Relaxed structures from a DFT study of Ni on Al's site in InAl3P4 (P-43m)

They can include metastable forms and reference structures, such as a clean host or a free molecule. Learned potentials proposed many of the starting structures, and made any amorphous part.

A periodic cell (Al17In6NiP24, charge +3), relaxed in DD-RSH-CAM:
48
Lattice="-5.5794 -5.5794 5.5794 -5.5794 5.5794 5.5794 -5.5794 0 -11.1589" pbc="T T T"
In -5.627 0.049 -11.085
P -7.043 -1.455 -9.674
P -7.124 1.501 -7.085
P -9.716 -1.484 -6.997
P -9.753 4.15 -6.978
Al -8.323 -2.788 -5.583
In -5.504 0.048 -5.646
Al -8.422 2.788 -5.569
In -11.158 -0.057 -5.537
P -6.993 -1.411 -4.182
P -9.723 1.432 -4.108
P -9.63 -4.046 -4.045
Ni -11.171 -2.664 -2.774
Al -8.297 0.017 -2.829
Al -2.777 -0.019 -2.794
Al -11.164 2.773 -2.787
P -7.002 -4.106 -1.484
P -4.091 -1.469 -1.463
P -12.62 1.435 -1.477
P -7.006 1.488 -1.464
P -9.692 4.119 -1.489
P -9.535 -1.466 -1.442
Al -8.272 -2.818 0.044
In -11.168 -0.05 -0.05
In -5.593 -0.039 -0.046
Al -8.369 2.787 -0.018
P -9.67 -4.11 1.449
P -12.613 -1.475 1.418
P -9.687 1.432 1.417
P -6.999 -1.431 1.494
P -4.133 1.478 1.504
P -7.049 4.105 1.459
Al -11.154 -2.792 2.746
Al -11.134 2.802 2.741
Al -5.587 -2.794 2.822
Al -2.828 -0.056 2.798
Al -13.909 -0.04 2.788
Al -8.379 -0.013 2.789
Al -5.624 2.791 2.842
P -7.053 -4.114 4.133
P -9.742 -1.445 4.082
P -7.07 1.422 4.166
Al -8.46 -2.818 5.506
In -11.156 -0.037 5.596
Al -8.371 2.783 5.607
P -7.211 -1.494 7.031
P -9.735 1.481 7.045
Al -8.452 -0.002 8.397

A periodic cell (Al17In6NiP24, charge +1, net moment 2 μB), relaxed in DD-RSH-CAM:
48
Lattice="-5.5794 -5.5794 5.5794 -5.5794 5.5794 5.5794 -5.5794 0 -11.1589" pbc="T T T"
P -7.115 1.501 -7.073
P -9.72 -1.469 -7.011
Al -8.325 -2.781 -5.605
In -5.542 0.046 -5.636
Al -8.411 2.8 -5.566
In -11.172 -0.053 -5.531
P -9.615 -4.141 -4.155
P -7.009 -1.425 -4.167
P -9.727 1.444 -4.119
Ni -11.096 -2.784 -2.781
Al -8.318 0.039 -2.825
Al -2.794 -0.004 -2.791
Al -11.163 2.797 -2.796
P -7.004 -4.125 -1.474
P -4.116 -1.467 -1.462
P -12.6 1.445 -1.473
P -7.019 1.474 -1.469
P -9.695 4.134 -1.486
P -9.579 -1.418 -1.439
Al -8.308 -2.806 0.008
In -11.168 -0.023 -0.026
In -5.594 -0.014 -0.017
In -0.063 0.026 0.031
Al -8.371 2.795 -0.018
P -9.684 -4.113 1.435
P -12.6 -1.473 1.437
P -9.681 1.437 1.437
P -7.02 -1.46 1.469
P -1.483 -1.447 1.481
P -4.173 1.446 1.468
P -7.051 4.111 1.465
Al -11.14 -2.796 2.772
Al -5.593 -2.8 2.811
Al -13.904 -0.012 2.782
Al -8.369 -0.021 2.796
Al -2.842 -0.001 2.79
Al -11.139 2.796 2.761
Al -5.609 2.785 2.82
P -7.07 -4.105 4.143
P -9.716 -1.459 4.12
P -7.056 1.425 4.16
P -4.157 4.141 4.159
Al -8.432 -2.806 5.591
In -11.162 -0.013 5.589
Al -8.38 2.786 5.597
P -9.723 1.46 7.048
P -7.126 -1.502 7.095
Al -8.416 0.014 8.397

A periodic cell (Al17In6NiP24, net moment 3 μB), relaxed in DD-RSH-CAM with forces of up to 0.22 eV/Å left:
48
Lattice="-5.5794 -5.5794 5.5794 -5.5794 5.5794 5.5794 -5.5794 0 -11.1589" pbc="T T T"
P -7.032 -1.425 -9.695
P -9.705 -1.47 -7.019
P -7.165 1.465 -7.004
In -11.139 -5.553 -5.571
Al -8.325 -2.806 -5.612
In -5.543 0.044 -5.604
In -11.149 -0.048 -5.528
Al -8.42 2.811 -5.528
P -9.616 -4.135 -4.185
P -7.037 -1.425 -4.145
P -9.721 1.443 -4.087
Ni -11.116 -2.902 -2.785
Al -5.572 -2.768 -2.797
Al -13.965 0.004 -2.765
Al -8.366 0.001 -2.755
Al -2.783 0.005 -2.787
Al -11.164 2.805 -2.786
P -7.025 -4.103 -1.456
P -9.682 -1.458 -1.459
P -4.109 -1.457 -1.453
P -12.579 1.444 -1.468
P -7.029 1.478 -1.451
P -9.693 4.156 -1.483
Al -8.354 -2.744 -0.008
In -11.111 -0.013 -0.013
In -5.591 -0.009 -0.013
Al -8.378 2.81 -0.005
P -12.591 -1.455 1.448
P -4.155 1.452 1.45
P -9.677 -4.104 1.451
P -7.025 -1.448 1.476
P -9.695 1.475 1.466
P -7.034 4.12 1.465
Al -11.156 -2.793 2.778
Al -5.587 -2.79 2.804
Al -13.912 0.022 2.756
Al -8.373 0.005 2.798
Al -2.838 -0.004 2.778
Al -5.586 2.782 2.806
P -7.043 -4.117 4.136
P -9.711 -1.457 4.123
P -4.139 4.117 4.136
P -7.034 1.436 4.157
Al -8.396 -2.794 5.582
In -11.158 0.01 5.583
Al -8.359 2.801 5.601
P -9.703 1.466 7.048
P -7.096 -1.489 7.076

A periodic cell (Al17In6NiP24, charge +1), relaxed in HSE06:
48
Lattice="-5.5794 -5.5794 5.5794 -5.5794 5.5794 5.5794 -5.5794 0 -11.1589" pbc="T T T"
P -7.051 -1.426 -9.665
P -7.134 1.589 -7.072
P -9.707 -1.452 -7.01
P -9.771 4.181 -6.95
In -5.53 0.103 -5.661
Al -8.291 -2.746 -5.608
In -11.204 -5.477 -5.479
In -11.173 -0.094 -5.486
Al -8.443 2.836 -5.524
P -6.967 -1.395 -4.186
P -9.603 -3.993 -4.055
P -9.735 1.435 -4.104
P -12.625 -1.586 -3.956
Ni -11.16 -2.93 -2.782
Al -8.348 -0.016 -2.834
Al -2.787 -0.001 -2.778
Al -11.158 2.807 -2.777
Al -5.575 2.781 -2.777
Al -13.971 -0.015 -2.722
P -9.693 -1.594 -1.597
P -6.962 -4.121 -1.453
P -4.114 -1.462 -1.45
P -12.584 1.437 -1.452
P -7.05 1.438 -1.467
P -9.682 4.151 -1.471
In -11.141 -0.093 -0.075
Al -8.331 -2.82 -0.024
In -5.597 -0.013 -0.008
Al -8.364 2.788 -0.003
P -9.694 1.397 1.407
P -9.683 -4.102 1.454
P -7.041 -1.464 1.451
P -12.604 -1.45 1.456
P -4.192 1.459 1.477
P -7.038 4.121 1.472
Al -11.118 2.791 2.747
Al -5.583 -2.795 2.8
Al -13.886 0.026 2.817
Al -8.367 -0.018 2.802
Al -2.845 0.028 2.787
Al -5.621 2.79 2.855
P -9.694 -1.469 4.148
P -7.053 -4.098 4.151
P -7.042 1.398 4.199
Al -8.403 -2.815 5.629
In -11.133 -0.013 5.606
Al -8.372 2.788 5.608
P -9.688 1.441 7.072

A periodic cell (Al17In6NiP24, net moment 3 μB), relaxed in HSE06:
48
Lattice="-5.5794 -5.5794 5.5794 -5.5794 5.5794 5.5794 -5.5794 0 -11.1589" pbc="T T T"
P -7.018 1.5 -7.073
P -9.703 -1.451 -7.032
P -9.72 4.139 -7.015
Al -8.376 -2.787 -5.568
In -11.162 -0.031 -5.552
In -5.571 0.023 -5.611
Al -8.368 2.796 -5.587
In -11.163 -5.551 -5.549
P -9.731 -4.072 -4.074
P -12.596 -1.499 -4.07
P -7.024 -1.439 -4.143
P -9.708 1.454 -4.131
Ni -11.161 -2.791 -2.785
Al -13.946 -0.009 -2.775
Al -8.376 -0.008 -2.803
Al -2.79 0.003 -2.792
Al -11.163 2.79 -2.789
Al -5.584 2.79 -2.791
P -7.021 -4.124 -1.46
P -9.725 -1.504 -1.509
P -4.123 -1.457 -1.459
P -7.041 1.447 -1.46
P -9.699 4.125 -1.462
P -12.617 1.454 -1.446
Al -8.372 -2.795 -0.018
In -11.154 -0.03 -0.031
In -5.584 -0.006 -0.005
Al -8.368 2.788 -0.003
P -9.705 -4.12 1.449
P -7.041 -1.458 1.449
P -9.704 1.436 1.437
P -1.461 -1.45 1.458
P -12.618 -1.447 1.451
P -4.141 1.453 1.457
P -7.032 4.123 1.457
Al -5.581 -2.79 2.79
Al -13.954 0.018 2.787
Al -8.371 -0.005 2.79
Al -2.788 0.015 2.789
Al -11.152 2.789 2.772
Al -5.588 2.786 2.807
P -7.038 -4.122 4.13
P -9.698 -1.463 4.13
P -7.037 1.436 4.145
Al -8.366 -2.794 5.598
In -11.154 -0.004 5.578
Al -8.374 2.786 5.585
P -9.702 1.445 7.042

A periodic cell (Al17In6NiP24, charge -1, net moment 2 μB), relaxed in HSE06:
48
Lattice="-5.5794 -5.5794 5.5794 -5.5794 5.5794 5.5794 -5.5794 0 -11.1589" pbc="T T T"
P -7.095 1.446 -7.067
P -9.719 -1.482 -7.014
In -5.609 0.028 -5.627
Al -8.382 2.767 -5.595
In -11.132 -5.544 -5.536
Al -8.379 -2.819 -5.549
In -11.181 -0.048 -5.532
P -9.734 -4.067 -4.072
P -12.58 -1.517 -4.065
P -7.018 -1.445 -4.136
P -9.718 1.455 -4.121
Al -13.928 -0.031 -2.806
Al -8.348 0.018 -2.792
Al -2.8 0.015 -2.796
Al -11.167 2.786 -2.783
Ni -11.158 -2.801 -2.675
P -7.023 -4.135 -1.462
P -4.124 -1.458 -1.462
P -9.65 -1.447 -1.504
P -12.62 1.448 -1.452
P -7.012 1.481 -1.463
P -9.7 4.141 -1.469
In -11.126 -0.03 -0.052
Al -8.36 -2.764 -0.029
In -5.58 0.004 -0.005
Al -8.371 2.803 -0.011
P -9.704 -4.115 1.424
P -12.606 -1.453 1.426
P -9.699 1.449 1.439
P -7.024 -1.457 1.459
P -1.459 -1.45 1.458
P -4.133 1.452 1.46
P -7.039 4.133 1.458
Al -13.955 0.022 2.744
Al -11.145 -2.771 2.77
Al -5.585 -2.806 2.807
Al -8.355 0.013 2.79
Al -2.819 -0.021 2.812
Al -11.159 2.786 2.774
Al -5.579 2.796 2.8
P -7.047 -4.134 4.138
P -9.683 -1.454 4.12
P -7.02 1.45 4.143
P -4.14 4.139 4.137
Al -8.349 -2.772 5.613
In -11.15 -0.006 5.572
Al -8.364 2.79 5.584
P -9.703 1.447 7.038

A periodic cell (Al17In6NiP24, charge +2, net moment 1 μB), relaxed in DD-RSH-CAM:
48
Lattice="-5.5794 -5.5794 5.5794 -5.5794 5.5794 5.5794 -5.5794 0 -11.1589" pbc="T T T"
In -5.628 0.041 -11.084
P -7.061 -1.448 -9.668
P -7.133 1.491 -7.06
P -9.715 -1.481 -6.995
P -9.743 4.147 -6.97
Al -8.329 -2.788 -5.572
In -5.522 0.048 -5.643
In -11.168 -0.065 -5.522
Al -8.422 2.788 -5.549
P -6.984 -1.426 -4.171
P -9.649 -4.057 -4.056
P -9.728 1.433 -4.091
Al -8.289 0.021 -2.83
Al -2.785 -0.013 -2.785
Al -11.171 2.787 -2.779
Ni -11.162 -2.692 -2.716
P -6.99 -4.126 -1.47
P -4.107 -1.467 -1.46
P -12.609 1.437 -1.458
P -7.008 1.482 -1.466
P -9.689 4.122 -1.479
P -9.518 -1.445 -1.429
Al -8.271 -2.828 0.042
In -11.152 -0.049 -0.035
In -5.583 -0.021 -0.015
Al -8.361 2.787 -0.011
P -9.677 -4.111 1.447
P -12.608 -1.467 1.436
P -9.675 1.43 1.436
P -7.001 -1.451 1.486
P -4.169 1.453 1.484
P -7.046 4.107 1.473
Al -11.142 -2.788 2.766
Al -5.587 -2.802 2.831
Al -13.915 -0.018 2.791
Al -8.361 -0.022 2.801
Al -2.845 -0.023 2.8
Al -11.129 2.792 2.761
Al -5.605 2.789 2.842
P -9.719 -1.453 4.114
P -7.06 -4.111 4.154
P -7.051 1.425 4.169
Al -8.446 -2.821 5.572
In -11.149 -0.031 5.606
Al -8.375 2.781 5.6
P -7.163 -1.493 7.062
P -9.719 1.472 7.06
Al -8.428 -0.005 8.41

A periodic cell (Al17In6NiP24, charge +1), relaxed in DD-RSH-CAM:
48
Lattice="-5.5794 -5.5794 5.5794 -5.5794 5.5794 5.5794 -5.5794 0 -11.1589" pbc="T T T"
P -7.053 -1.427 -9.664
P -9.728 -1.473 -7.005
P -7.178 1.475 -6.99
P -9.728 4.152 -6.986
Al -8.297 -2.769 -5.622
In -5.531 0.048 -5.615
In -11.198 -5.53 -5.526
In -11.169 -0.048 -5.519
Al -8.439 2.813 -5.512
P -7.005 -1.427 -4.155
P -9.562 -4.101 -4.139
P -9.737 1.439 -4.085
Ni -11.158 -2.918 -2.78
Al -13.979 0.017 -2.754
Al -8.332 0.014 -2.806
Al -2.787 -0.001 -2.777
Al -11.16 2.811 -2.779
P -6.993 -4.119 -1.454
P -9.628 -1.488 -1.494
P -4.11 -1.468 -1.456
P -12.578 1.441 -1.467
P -7.025 1.464 -1.458
P -9.682 4.146 -1.475
Al -8.321 -2.8 0.002
In -11.144 -0.05 -0.038
In -5.582 -0.008 -0.007
Al -8.361 2.798 -0.007
P -9.68 1.435 1.435
P -9.678 -4.109 1.452
P -12.59 -1.472 1.452
P -7.025 -1.452 1.465
P -4.165 1.459 1.479
P -7.041 4.114 1.481
Al -11.14 -2.799 2.792
Al -5.598 -2.799 2.809
Al -13.878 -0.004 2.799
Al -8.37 -0.018 2.8
Al -2.859 -0.004 2.804
Al -11.134 2.79 2.768
Al -5.605 2.788 2.838
P -9.71 -1.457 4.136
P -7.058 -4.105 4.154
P -7.058 1.429 4.169
Al -8.415 -2.797 5.605
In -11.152 -0.008 5.604
Al -8.372 2.796 5.612
P -7.105 -1.489 7.101
P -9.713 1.463 7.061

A periodic cell (Al17In6NiP24, net moment 3 μB), relaxed in DD-RSH-CAM with forces of up to 0.11 eV/Å left:
48
Lattice="-5.5794 -5.5794 5.5794 -5.5794 5.5794 5.5794 -5.5794 0 -11.1589" pbc="T T T"
P -7.036 -1.448 -9.698
P -9.703 -1.481 -7.021
P -7.124 1.432 -7.014
In -11.14 -5.555 -5.553
Al -8.351 -2.819 -5.576
In -11.137 -0.031 -5.553
In -5.538 0.013 -5.603
Al -8.404 2.803 -5.564
P -9.671 -4.114 -4.117
P -7.032 -1.437 -4.14
P -9.711 1.449 -4.103
Ni -11.151 -2.793 -2.785
Al -5.576 -2.782 -2.799
Al -8.357 0.004 -2.772
Al -2.786 0.001 -2.788
Al -11.168 2.793 -2.785
P -7.029 -4.119 -1.464
P -9.665 -1.463 -1.47
P -4.115 -1.462 -1.459
P -12.599 1.449 -1.458
P -7.024 1.47 -1.462
P -9.684 4.128 -1.478
Al -8.353 -2.767 -0.013
In -11.12 -0.021 -0.024
In -5.588 -0.011 -0.01
Al -8.366 2.792 -0.003
P -9.684 -4.114 1.446
P -12.601 -1.462 1.438
P -7.034 -1.455 1.467
P -4.145 1.448 1.456
P -9.7 1.463 1.456
P -7.036 4.122 1.46
Al -11.158 -2.792 2.771
Al -5.599 -2.79 2.8
Al -13.928 0.01 2.756
Al -8.373 0.001 2.787
Al -2.824 -0.02 2.777
Al -5.591 2.78 2.799
P -7.042 -4.127 4.134
P -9.71 -1.458 4.109
P -7.043 1.436 4.149
P -4.148 4.122 4.127
Al -8.404 -2.806 5.566
In -11.156 0.002 5.576
Al -8.368 2.793 5.594
P -7.126 -1.446 7.028
P -9.715 1.468 7.046
Al -8.399 0.019 8.393

A periodic cell (Al17In6NiP24, charge -1, net moment 2 μB), relaxed in DD-RSH-CAM:
48
Lattice="-5.5794 -5.5794 5.5794 -5.5794 5.5794 5.5794 -5.5794 0 -11.1589" pbc="T T T"
P -9.72 -1.486 -7.017
P -7.116 1.406 -7.014
Al -8.369 -2.819 -5.559
In -11.178 -0.024 -5.553
In -5.603 0.004 -5.597
Al -8.387 2.766 -5.582
P -9.694 -4.116 -4.116
P -12.614 -1.472 -4.112
P -7.027 -1.458 -4.115
P -9.717 1.457 -4.111
Al -5.582 -2.791 -2.787
Al -8.349 0.021 -2.781
Al -2.792 0.011 -2.79
Al -11.169 2.784 -2.783
Ni -11.162 -2.812 -2.704
P -7.034 -4.131 -1.458
P -4.119 -1.457 -1.46
P -9.636 -1.422 -1.459
P -12.619 1.453 -1.46
P -7.011 1.485 -1.458
P -9.702 4.134 -1.471
Al -8.358 -2.762 -0.01
In -16.709 0.011 0.02
In -11.132 -0.01 -0.03
In -5.576 0.005 -0.001
Al -8.372 2.806 -0.01
P -9.695 -4.122 1.438
P -12.603 -1.462 1.432
P -1.46 -1.451 1.461
P -7.026 -1.448 1.47
P -9.7 1.469 1.454
P -4.126 1.456 1.46
P -7.037 4.131 1.456
Al -13.946 0.007 2.747
Al -11.144 -2.777 2.767
Al -5.59 -2.798 2.807
Al -8.363 0.019 2.792
Al -2.822 -0.025 2.811
Al -5.575 2.798 2.793
P -7.046 -4.132 4.137
P -9.693 -1.454 4.111
P -7.025 1.465 4.129
Al -8.359 -2.766 5.597
In -11.152 0 5.572
Al -8.362 2.795 5.584
P -9.71 1.465 7.037
Al -8.355 -0.012 8.339
P -9.7 -1.452 9.697
